Al3 Ru2 (space group I4/mmm, tetragonal), free-standing [100] nanowire (d = 0.92 nm), 15 atoms per repeat, as Al9Ru6, in a competing spin state with moments of up to 0.12 μB that sum to 0.2 μB
functional: r2SCAN
remark: not checked against measurements; another spin state competes
ballistic conductance per cross-sectional area (300 K, current along the wire): 0.763 ×10¹⁵ S/m²

Si2 Zr1 (space group Cmcm, orthorhombic), free-standing [100] nanowire (d = 0.42 nm), 3 atoms per repeat, as ZrSi2, in a competing spin state with moments of up to 0.45 μB that sum to 0.47 μB
functional: RPBE on rescaled r2SCAN geometries
remark: not checked against measurements; another spin state competes
ballistic conductance per cross-sectional area (300 K, current along the wire): 1.02 ×10¹⁵ S/m²